Crystal	Space group	Method	Density by the RPA [g/cm³]
C2 Nb1 Th1	R-3m	derived from the RPA on the volume (on r2SCAN's orbitals)	9.94
ZrFeCo	Imma	derived from the RPA on the volume (on r2SCAN's orbitals)	7.91